DFT results

Formula	Symmetry	Case	Theory	Result
NbCuIn2	P4/mmm	-	r2SCAN	basal-plane ρλ 20.88 10⁻¹⁶ Ω m²; ρλ along the c-axis 20.66 10⁻¹⁶ Ω m²
PtAgCu	I4mm	-	PBEsol	basal-plane ρλ 7.443 10⁻¹⁶ Ω m²; ρλ along the c-axis 11.87 10⁻¹⁶ Ω m²; Voigt-Reuss-Hill Poisson ratio ν_VRH 0.355; isotropic aggregate VP 4.264 km s⁻¹; transverse sound velocity vt of the polycrystalline aggregate 2.021 km s⁻¹; Debye temperature from elastic constants 278.9 K
MoNiCu2	P4mm	-	PBEsol	basal-plane ρλ 7.137 10⁻¹⁶ Ω m²; ρλ along the c-axis 14.98 10⁻¹⁶ Ω m²; Voigt-Reuss-Hill Poisson ratio ν_VRH 0.317; isotropic aggregate VP 5.781 km s⁻¹; transverse sound velocity vt of the polycrystalline aggregate 2.992 km s⁻¹; Debye temperature from elastic constants 434.9 K
YRuIrSi2	I-4m2	-	PBEsol	basal-plane ρλ 18.72 10⁻¹⁶ Ω m²; ρλ along the c-axis 9.476 10⁻¹⁶ Ω m²; Voigt-Reuss-Hill Poisson ratio ν_VRH 0.259; isotropic aggregate VP 5.933 km s⁻¹; transverse sound velocity vt of the polycrystalline aggregate 3.386 km s⁻¹; Debye temperature from elastic constants 442.9 K
ZnCu	P-6m2	-	r2SCAN	basal-plane ρλ 7.279 10⁻¹⁶ Ω m²; ρλ along the c-axis 7.710 10⁻¹⁶ Ω m²
YScAg	I4mm	-	r2SCAN	basal-plane ρλ 11.35 10⁻¹⁶ Ω m²; ρλ along the c-axis 17.14 10⁻¹⁶ Ω m²
LaZnSi	P4/nmm	-	PBEsol	basal-plane ρλ 11.10 10⁻¹⁶ Ω m²; ρλ along the c-axis 25.40 10⁻¹⁶ Ω m²; Voigt-Reuss-Hill Poisson ratio ν_VRH 0.322; isotropic aggregate VP 3.849 km s⁻¹; transverse sound velocity vt of the polycrystalline aggregate 1.973 km s⁻¹; Debye temperature from elastic constants 234.8 K
MoPtZn	P4mm	-	PBEsol	basal-plane ρλ 9.129 10⁻¹⁶ Ω m²; ρλ along the c-axis 15.47 10⁻¹⁶ Ω m²; Voigt-Reuss-Hill Poisson ratio ν_VRH 0.286; isotropic aggregate VP 4.963 km s⁻¹; transverse sound velocity vt of the polycrystalline aggregate 2.715 km s⁻¹; Debye temperature from elastic constants 369.5 K
SrPtGe2	R-3m	-	r2SCAN	basal-plane ρλ 14.62 10⁻¹⁶ Ω m²; ρλ along the c-axis 31.43 10⁻¹⁶ Ω m²
Ti2CuSn	P4/mmm	-	r2SCAN	basal-plane ρλ 8.555 10⁻¹⁶ Ω m²; ρλ along the c-axis 14.30 10⁻¹⁶ Ω m²
NbPdGa	P-6m2	-	r2SCAN	basal-plane ρλ 25.42 10⁻¹⁶ Ω m²; ρλ along the c-axis 11.79 10⁻¹⁶ Ω m²
Hf2TaIn	P4/mmm	-	r2SCAN	basal-plane ρλ 10.11 10⁻¹⁶ Ω m²; ρλ along the c-axis 20.67 10⁻¹⁶ Ω m²
AuAg2Zn	I4/mmm	in the AuCu2Zn lattice	r2SCAN	basal-plane ρλ 7.920 10⁻¹⁶ Ω m²; ρλ along the c-axis 7.320 10⁻¹⁶ Ω m²
RuPt2Au	P4/mmm	-	r2SCAN	basal-plane ρλ 5.836 10⁻¹⁶ Ω m²; ρλ along the c-axis 9.849 10⁻¹⁶ Ω m²
LaRh2GaGe	I4mm	-	PBEsol	basal-plane ρλ 21.85 10⁻¹⁶ Ω m²; ρλ along the c-axis 8.503 10⁻¹⁶ Ω m²; Voigt-Reuss-Hill Poisson ratio ν_VRH 0.285; isotropic aggregate VP 4.868 km s⁻¹; transverse sound velocity vt of the polycrystalline aggregate 2.671 km s⁻¹; Debye temperature from elastic constants 336.4 K
RuNiGe2	P4/mmm	-	r2SCAN	basal-plane ρλ 10.09 10⁻¹⁶ Ω m²; ρλ along the c-axis 14.04 10⁻¹⁶ Ω m²